## wurtzite AlN co-doped with Sr (25% of cation sites) and Ge (25% of cation sites), no applied stress, one SQS realization with cell contents Al₂₄Sr₁₂Ge₁₂N₄₈
GGA-PBEsol results
longitudinal wave velocity along the c axis at constant electric displacement: 7.38 km/s